Q: What does r2SCAN+rVV10 shifted to the HSE06 gap give for PmSI (R-3m)?
A: The static refractive index n(0) is 2.25, the high-frequency dielectric constant is 5.06, the n at 589 nm is 2.36, the optical birefringence (λ → ∞) is 0.053, the Δn at 589 nm is 0.066 and the Abbe's number is 16.

Task: estimate the r2SCAN shifted to the HSE06 gap+SOC result for Bi<sub>2</sub>AlLiK<sub>2</sub> (Ibam).
Answer: static refractive index n(0) 3.13, high-frequency dielectric constant 9.82, n at 589 nm 3.41, optical birefringence (λ → ∞) 0.318, Δn at 589 nm 0.418 and direct absorption edge (α = 1 μm⁻¹) 0.93 eV